DFT results

Formula, Space group, System, Theory, Result
RuPdSi4, "R-3m, rhombohedral", "Al_{Si} center (4-fold site), 6.25% Al", r2SCAN, density of states within about 0.4 eV of the Fermi level 0.385 states/eV per atom
CaFe2Al3, "Cmcm, orthorhombic", "v_{Fe}⁰ center, 24-atom cell", HSE06, density of states within about 0.4 eV of the Fermi level 0.333 states/eV per atom; spin polarisation near the Fermi level 0.98 %; net spin moment of the cell 16.68 μB; largest spin moment on one atom 2.807 μB
MgSnIn4S8, "R3m, rhombohedral", "Hg_{In} center (6-fold site), 1 in 8", AM05, density of states within about 0.4 eV of the Fermi level 0.158 states/eV per atom
Pt2Pd13, P-1, "neutral Pd vacancy (site 6 of 7), 30-atom cell", LDA, density of states within about 0.4 eV of the Fermi level 1.703 states/eV per atom
Y8Ge5Te, "I-4, tetragonal", "C_{i}⁰ center, 28-atom cell", MGGAC, density of states within about 0.4 eV of the Fermi level 0.473 states/eV per atom
Zr5AgSn3, "P6_3/mcm, hexagonal", -, HSE06, density of states within about 0.4 eV of the Fermi level 0.561 states/eV per atom
Pt3TeS2Se3, "Cm, monoclinic", "S_{Se}⁰ center (site 3 of 3), 27-atom cell", r2SCAN+D3(BJ), density of states within about 0.4 eV of the Fermi level 0.180 states/eV per atom
NbW3Mo2C3, P3m1, "neutral C interstitial, 36-atom cell", PBEsol, density of states within about 0.4 eV of the Fermi level 0.456 states/eV per atom
NiAg11Sn4, Pmm2, "In substituting for Ag (site 1 of 7), 1 in 22", HSE06, density of states within about 0.4 eV of the Fermi level 0.278 states/eV per atom
ZrNi2Al5, "I4/mmm, tetragonal", -, MS0, density of states within about 0.4 eV of the Fermi level 0.306 states/eV per atom
PdGeSe4, "P-1, triclinic", -, r2SCAN+D3(BJ), density of states within about 0.4 eV of the Fermi level 0.297 states/eV per atom
Zr4Bi3, I-43d, "neutral Zr vacancy, 28-atom cell", r2SCAN, density of states within about 0.4 eV of the Fermi level 0.742 states/eV per atom
Ba2TiRuO6, P4/mmm, "P substituting for O (next to 2 Ru), 1 in 18", r2SCAN, density of states within about 0.4 eV of the Fermi level 0.265 states/eV per atom
SnGe11, "R3, rhombohedral", "P_{Ge} center (site 2 of 7), 1 in 44", HSE06, density of states within about 0.4 eV of the Fermi level 0.146 states/eV per atom
Co2PdNi6, "C2/m, monoclinic", "Pd_{Ni}⁰ center (next to 3 Co and 9 Ni), 36-atom cell", r2SCAN+rVV10, density of states within about 0.4 eV of the Fermi level 1.021 states/eV per atom; spin polarisation near the Fermi level -73.00 %; net spin moment of the cell 33.92 μB; largest spin moment on one atom 2.050 μB
Sc2Ir3Rh3B4, "P2/m, monoclinic", "Co_{Rh} center (site 1 of 3), 1 in 6", HSE06, density of states within about 0.4 eV of the Fermi level 0.259 states/eV per atom
Ca2Pt3PdZn4, "P-4m2, tetragonal", "Au_{Zn} center (site 2 of 3), 1 in 16", r2SCAN, density of states within about 0.4 eV of the Fermi level 0.289 states/eV per atom
MnCu2Ga, "P4/mmm, tetragonal", "Pb_{Ga} center, 1 in 8", r2SCAN+rVV10, density of states within about 0.4 eV of the Fermi level 0.366 states/eV per atom; spin polarisation near the Fermi level -4.57 %; net spin moment of the cell 0.130 μB; largest spin moment on one atom 3.681 μB
MgRh2Ga4, "P4_2/mnm, tetragonal", "v_{Rh}⁰ center, 28-atom cell", LDA, density of states within about 0.4 eV of the Fermi level 0.385 states/eV per atom
PtSi2, "Fm-3m, cubic", -, OFR2, density of states within about 0.4 eV of the Fermi level 0.310 states/eV per atom
SrAg2Al5, Immm, -, r2SCAN, density of states within about 0.4 eV of the Fermi level 0.275 states/eV per atom
Sc3RuRh2Ga3, "P-62m, hexagonal", -, HSE06, density of states within about 0.4 eV of the Fermi level 0.579 states/eV per atom
CaIrNi, "C2/m, monoclinic", "Ni_{Ir}⁰ center, 36-atom cell", r2SCAN, density of states within about 0.4 eV of the Fermi level 0.700 states/eV per atom
HfTiSi, "P31m, trigonal", "v_{Hf}⁰ center, 27-atom cell", r2SCAN+SOC, density of states within about 0.4 eV of the Fermi level 0.715 states/eV per atom